Al4Te2SeS (space group P3m1) was studied in PBE+D3(BJ), where its conduction-band effective mass equals 0.46 m_0.
Within GGA-PBE, Sc6GaAlN8 (space group P3m1) is found to have a conduction-band effective mass of 0.54 m_0.
Within GGA-PBE, orthorhombic Na2KS3 (space group Amm2, no. 38) is found to have a conduction-band effective mass of 0.50 m_0.
trigonal InGaAlN3 (space group P3m1, no. 156) was studied in GGA-PBE, where its conduction-band effective mass equals 0.12 m_0.
CsKMgSe2 (space group P-4m2) (at 3 GPa) was studied in GGA-PBEsol, where its conduction-band effective mass equals 0.38 m_0.
Within GGA-PBEsol, PbSi3C4 (space group P3m1) is found to have a conduction-band effective mass of 0.34 m_0.
orthorhombic ordered Mg0.25Zn0.75O (space group Pmm2, no. 25) (-0.8% uniaxial strain along [100]) was studied in r²SCAN, where its conduction-band effective mass equals 0.25 m_0.
rhombohedral Fe3AlO6 (space group R3, no. 146) (+1.6% uniaxial strain along [0001], other dimensions held) was studied in GGA-PBE (remark: doubtful), where its conduction-band effective mass equals 3.81 m_0.
orthorhombic SiCO4 (space group Cmmm, no. 65) was studied in PBE+D3(BJ), where its conduction-band effective mass equals 0.54 m_0.
orthorhombic ordered Sn0.25Si0.75C (space group Pmm2, no. 25) was studied in GGA-PBEsol, where its conduction-band effective mass equals 0.29 m_0.
tetragonal ordered CaZr0.5Ti0.5O3 (space group I4/m, no. 87) was studied in r²SCAN+rVV10 (remark: doubtful), where its conduction-band effective mass equals 1.01 m_0.
rhombohedral aluminum telluride (Al2Te3) (space group R3, no. 146) (+3% shear strain between [1-100] and [0001]) was studied in LDA (remark: doubtful), where its conduction-band effective mass equals 0.29 m_0.